* CsNaMg$_2$As$_2$ (P4mm): hybrid DFT (HSE06) atomic volume 29.2 Å³/atom
* YSc$_2$InN$_4$ (I$\bar{4}$m2): DFT-PBEsol formation energy -1.42 eV atom⁻¹
* SrAg2PbCl6 (R-3), at 3 GPa: evGW0@r²SCAN computed band-gap energy 5.17 eV
* SrThBr6 (R-3), on the lattice of SrThCl6: hybrid DFT (HSE06) computed band-gap energy 5.37 eV